Computed values

Calculations on monoclinic C₆H₁₂F₆O₈S₄Sr (C2/c) with r²SCAN+rVV10 yield a B/G of 1.76, a longitudinal sound velocity of 3.49 km/s, a transverse sound velocity of 1.98 km/s, a vm of 2.20 km/s, a Debye temperature of 294 K and a minimum lattice contribution to the thermal conductivity of 0.83 W/mK.
With r²SCAN+rVV10, we obtain for SrCl2·2H2O (C2/c) a B/G of 2.67, a longitudinal sound velocity of 4.32 km/s, a transverse sound velocity of 2.16 km/s, a vm of 2.42 km/s, a Debye temperature of 307 K and a minimum lattice contribution to the thermal conductivity of 0.87 W/mK.
With DFT-r2SCAN, we obtain for monoclinic Pt₃Pd₂V (P2₁/m) (remark: metallic, and in good metals electrons carry most of the heat) a B/G of 2.49, a longitudinal sound velocity of 4.68 km/s, a transverse sound velocity of 2.39 km/s, a vm of 2.68 km/s, a Debye temperature of 326 K and a minimum lattice contribution to the thermal conductivity of 0.88 W/mK.
With DFT-r2SCAN, we obtain for K5Pr4Si4O16F (I-4) a B/G of 2.19, a longitudinal sound velocity of 5.93 km/s, a transverse sound velocity of 3.16 km/s, a vm of 3.53 km/s, a Debye temperature of 435 K and a minimum lattice contribution to the thermal conductivity of 1.2 W/mK.
With DFT-r2SCAN, we obtain for hexagonal BiHf₂As (P6₃/mmc) (remark: metallic, and in good metals electrons carry most of the heat) a B/G of 1.90, a longitudinal sound velocity of 4.03 km/s, a transverse sound velocity of 2.24 km/s, a vm of 2.50 km/s, a Debye temperature of 264 K and a minimum lattice contribution to the thermal conductivity of 0.60 W/mK.
With DFT-r2SCAN, we obtain for Sr3Pd3In (Cmcm) (remark: metallic, and in good metals electrons carry most of the heat) a B/G of 2.51, a longitudinal sound velocity of 3.47 km/s, a transverse sound velocity of 1.77 km/s, a vm of 1.98 km/s, a Debye temperature of 198 K and a minimum lattice contribution to the thermal conductivity of 0.44 W/mK.
Calculations on monoclinic SmKGeSe₄ (P2₁) with r²SCAN+rVV10 yield a B/G of 1.71, a longitudinal sound velocity of 3.08 km/s, a transverse sound velocity of 1.77 km/s, a vm of 1.97 km/s, a Debye temperature of 191 K and a minimum lattice contribution to the thermal conductivity of 0.39 W/mK.
Calculations on Zr3InN (C2/m) with DFT-r2SCAN (remark: metallic, and in good metals electrons carry most of the heat) yield a B/G of 1.93, a longitudinal sound velocity of 5.50 km/s, a transverse sound velocity of 3.05 km/s, a vm of 3.39 km/s, a Debye temperature of 381 K and a minimum lattice contribution to the thermal conductivity of 0.92 W/mK.
Calculations on orthorhombic Mn₆CrV₅ (Immm) with DFT-r2SCAN (remark: metallic, and in good metals electrons carry most of the heat) yield a B/G of 1.09, a longitudinal sound velocity of 5.52 km/s, a transverse sound velocity of 3.54 km/s, a vm of 3.89 km/s, a Debye temperature of 487 K and a minimum lattice contribution to the thermal conductivity of 1.2 W/mK.
With DFT-r2SCAN, we obtain for trigonal CrPtLaO₆ (P3̄1c) a B/G of 3.22, a longitudinal sound velocity of 5.57 km/s, a transverse sound velocity of 2.61 km/s, a vm of 2.94 km/s, a Debye temperature of 373 K and a minimum lattice contribution to the thermal conductivity of 1.1 W/mK.
With DFT-r2SCAN, we obtain for Rb2H7P3O9 (P-1) a B/G of 2.47, a longitudinal sound velocity of 3.17 km/s, a transverse sound velocity of 1.63 km/s, a vm of 1.82 km/s, a Debye temperature of 227 K and a minimum lattice contribution to the thermal conductivity of 0.63 W/mK.
With DFT-r2SCAN, we obtain for trigonal yttrium titanium tantalum oxide (P3̄1c) a B/G of 2.13, a longitudinal sound velocity of 6.68 km/s, a transverse sound velocity of 3.59 km/s, a vm of 4.01 km/s, a Debye temperature of 515 K and a minimum lattice contribution to the thermal conductivity of 1.4 W/mK.
With DFT-r2SCAN, we obtain for monoclinic GaIn₄Mg (C2/m) (remark: metallic, and in good metals electrons carry most of the heat) a B/G of 6.12, a longitudinal sound velocity of 2.94 km/s, a transverse sound velocity of 1.08 km/s, a vm of 1.22 km/s, a Debye temperature of 127 K and a minimum lattice contribution to the thermal conductivity of 0.34 W/mK.
Calculations on tetragonal Rh₂Hf₂La (I4/mmm) with DFT-r2SCAN (remark: metallic, and in good metals electrons carry most of the heat) yield a B/G of 4.06, a longitudinal sound velocity of 3.80 km/s, a transverse sound velocity of 1.64 km/s, a vm of 1.85 km/s, a Debye temperature of 196 K and a minimum lattice contribution to the thermal conductivity of 0.50 W/mK.
Calculations on hexagonal SnPtNd (P6̄2m) with DFT-r2SCAN (remark: metallic, and in good metals electrons carry most of the heat) yield a B/G of 2.06, a longitudinal sound velocity of 4.05 km/s, a transverse sound velocity of 2.20 km/s, a vm of 2.45 km/s, a Debye temperature of 257 K and a minimum lattice contribution to the thermal conductivity of 0.58 W/mK.
Calculations on tetragonal RuMgSc₄ (P4/mmm) with DFT-r2SCAN (remark: metallic, and in good metals electrons carry most of the heat) yield a B/G of 1.73, a longitudinal sound velocity of 5.54 km/s, a transverse sound velocity of 3.16 km/s, a vm of 3.51 km/s, a Debye temperature of 375 K and a minimum lattice contribution to the thermal conductivity of 0.85 W/mK.
With DFT-r2SCAN, we obtain for orthorhombic Pt₂YSi (Pnma) (remark: metallic, and in good metals electrons carry most of the heat) a B/G of 2.87, a longitudinal sound velocity of 4.36 km/s, a transverse sound velocity of 2.13 km/s, a vm of 2.39 km/s, a Debye temperature of 274 K and a minimum lattice contribution to the thermal conductivity of 0.71 W/mK.
Calculations on tetragonal Al₄Au₃AgCa₂ (P4̄m2) with DFT-r2SCAN (remark: metallic, and in good metals electrons carry most of the heat) yield a B/G of 2.91, a longitudinal sound velocity of 4.14 km/s, a transverse sound velocity of 2.01 km/s, a vm of 2.26 km/s, a Debye temperature of 247 K and a minimum lattice contribution to the thermal conductivity of 0.61 W/mK.
With r²SCAN+U, we obtain for triclinic W₃Fe₅Ca₈O₂₄ (P1̄) (remark: metallic, and in good metals electrons carry most of the heat) a B/G of 1.95, a longitudinal sound velocity of 7.08 km/s, a transverse sound velocity of 3.91 km/s, a vm of 4.35 km/s, a Debye temperature of 573 K and a minimum lattice contribution to the thermal conductivity of 1.6 W/mK.
With r²SCAN+rVV10, we obtain for orthorhombic AuPClF₃ (Pnma) a B/G of 1.94, a longitudinal sound velocity of 2.28 km/s, a transverse sound velocity of 1.26 km/s, a vm of 1.40 km/s, a Debye temperature of 160 K and a minimum lattice contribution to the thermal conductivity of 0.39 W/mK.
Calculations on Bi2PdO4 (P4/ncc) with DFT-r2SCAN yield a B/G of 2.46, a longitudinal sound velocity of 3.12 km/s, a transverse sound velocity of 1.60 km/s, a vm of 1.79 km/s, a Debye temperature of 212 K and a minimum lattice contribution to the thermal conductivity of 0.56 W/mK.
Calculations on orthorhombic InAuCu (Imma) with DFT-r2SCAN (remark: metallic, and in good metals electrons carry most of the heat) yield a B/G of 3.59, a longitudinal sound velocity of 3.49 km/s, a transverse sound velocity of 1.57 km/s, a vm of 1.78 km/s, a Debye temperature of 204 K and a minimum lattice contribution to the thermal conductivity of 0.55 W/mK.
With DFT-r2SCAN, we obtain for trigonal Al₂Ga₂MgSr (P3̄m1) (remark: metallic, and in good metals electrons carry most of the heat) a B/G of 1.77, a longitudinal sound velocity of 4.70 km/s, a transverse sound velocity of 2.67 km/s, a vm of 2.96 km/s, a Debye temperature of 317 K and a minimum lattice contribution to the thermal conductivity of 0.72 W/mK.
With DFT-r2SCAN, we obtain for tetragonal AlCu₂BSe₄ (I4̄) a B/G of 2.07, a longitudinal sound velocity of 5.12 km/s, a transverse sound velocity of 2.78 km/s, a vm of 3.10 km/s, a Debye temperature of 344 K and a minimum lattice contribution to the thermal conductivity of 0.83 W/mK.
Calculations on trigonal Sn₂CoBa₃O₉ (P3̄m1) with r²SCAN+U yield a B/G of 1.77, a longitudinal sound velocity of 6.23 km/s, a transverse sound velocity of 3.54 km/s, a vm of 3.93 km/s, a Debye temperature of 491 K and a minimum lattice contribution to the thermal conductivity of 1.3 W/mK.
Calculations on rhombohedral Cu₃Mg₂Si (R3̄m) with DFT-r2SCAN (remark: metallic, and in good metals electrons carry most of the heat) yield a B/G of 1.51, a longitudinal sound velocity of 6.28 km/s, a transverse sound velocity of 3.72 km/s, a vm of 4.12 km/s, a Debye temperature of 510 K and a minimum lattice contribution to the thermal conductivity of 1.3 W/mK.
With r²SCAN+rVV10, we obtain for Sc5Te6 (P-3m1) (remark: metallic, and in good metals electrons carry most of the heat) a B/G of 1.53, a longitudinal sound velocity of 4.38 km/s, a transverse sound velocity of 2.59 km/s, a vm of 2.86 km/s, a Debye temperature of 284 K and a minimum lattice contribution to the thermal conductivity of 0.59 W/mK.
Calculations on CaNbWO6 (Pc) with r²SCAN+U yield a B/G of 2.31, a longitudinal sound velocity of 6.46 km/s, a transverse sound velocity of 3.39 km/s, a vm of 3.79 km/s, a Debye temperature of 485 K and a minimum lattice contribution to the thermal conductivity of 1.4 W/mK.
With r²SCAN+rVV10, we obtain for rhombohedral AuBiS₂ (R3̄m) a B/G of 7.78, a longitudinal sound velocity of 3.03 km/s, a transverse sound velocity of 1.00 km/s, a vm of 1.14 km/s, a Debye temperature of 112 K and a minimum lattice contribution to the thermal conductivity of 0.30 W/mK.
With DFT-r2SCAN, we obtain for hexagonal InAu₂Y (P6₃/mmc) (remark: metallic, and in good metals electrons carry most of the heat) a B/G of 2.67, a longitudinal sound velocity of 3.68 km/s, a transverse sound velocity of 1.84 km/s, a vm of 2.07 km/s, a Debye temperature of 220 K and a minimum lattice contribution to the thermal conductivity of 0.53 W/mK.
With r²SCAN+rVV10, we obtain for Bi3Sb2 (Cm) (remark: metallic, and in good metals electrons carry most of the heat) a B/G of 1.79, a longitudinal sound velocity of 2.73 km/s, a transverse sound velocity of 1.54 km/s, a vm of 1.72 km/s, a Debye temperature of 158 K and a minimum lattice contribution to the thermal conductivity of 0.31 W/mK.
With DFT-r2SCAN, we obtain for rhombohedral MoNa₃O₃F₃ (R3) a B/G of 1.94, a longitudinal sound velocity of 5.03 km/s, a transverse sound velocity of 2.78 km/s, a vm of 3.10 km/s, a Debye temperature of 391 K and a minimum lattice contribution to the thermal conductivity of 1.1 W/mK.